Computed values

Calculations on antifluorite Ir2P (crystal structure from r2SCAN) with HSE06 + Boltzmann transport with a constant mean free path (remark: the same calculation in r2SCAN missed its lab check; the lattice has imaginary phonons at 295 K in one or more functionals) yield a low-field ordinary Hall constant at 295 K (positive if hole-like) of 2.28 ×10⁻¹⁰ m³/C.
With PBEsol + Boltzmann transport with a constant mean free path, we obtain for YNi2 (Fd-3m) (crystal structure from r2SCAN) (remark: the same calculation in r2SCAN missed its lab check; the mean Hall coefficient's sign depends on the scattering that is assumed) a low-field ordinary Hall constant at 295 K (positive if hole-like) of -1.75 ×10⁻¹⁰ m³/C.
With LAK + Boltzmann transport with a constant relaxation time, we obtain for Lu2NiSn6 (Cmmm) (r2SCAN-optimized geometry with lattice parameters a < c < b) (remark: the same calculation in r2SCAN missed its lab check on Hall coefficients for a constant mean free path; a component's sign depends on the scattering that is assumed; so anisotropic that a polycrystal's value can lie far from the mean) an ordinary Hall coefficient R0 at 295 K in a weak field parallel to a (negative for electron-like carriers) of 2.03 ×10⁻¹⁰ m³/C, a low-field Hall coefficient R0 for H ∥ b at T = 295 K of -0.144 ×10⁻¹⁰ m³/C, a low-field ordinary Hall coefficient RH at 295 K for B ∥ c of -0.098 ×10⁻¹⁰ m³/C and a directional mean of the ordinary Hall coefficient for ωcτ ≪ 1 at 295 K (RH < 0 for electrons) of 0.596 ×10⁻¹⁰ m³/C.
With PBEsol + Boltzmann transport with a constant relaxation time, we obtain for ullmannite-type PdSbSe (crystal structure from r2SCAN) (remark: the same calculation in r2SCAN missed its lab check on Hall coefficients for a constant mean free path; the mean Hall coefficient's sign depends on the scattering that is assumed) a low-field ordinary Hall constant at 295 K (positive if hole-like) of -6.06 ×10⁻¹⁰ m³/C.